Calculated properties

When Ba3LaInS6 (R-3c) is calculated with r2SCAN+rVV10, the rms vibrational amplitude of barium along a single axis at T = 298 K is 0.098 Å, the rms vibrational amplitude of lanthanum along a single axis at T = 298 K is 0.089 Å, the rms vibrational amplitude of indium along a single axis at T = 298 K is 0.089 Å and the rms vibrational amplitude of sulfur along a single axis at T = 298 K is 0.099 Å.
When Ba2Ag2NpS5 (C2/m) is calculated with r2SCAN+rVV10, the rms vibrational amplitude of silver along a single axis at T = 298 K is 0.131 Å, the rms vibrational amplitude of barium along a single axis at T = 298 K is 0.105 Å, the rms vibrational amplitude of neptunium along a single axis at T = 298 K is 0.084 Å and the rms vibrational amplitude of sulfur along a single axis at T = 298 K is 0.102 Å.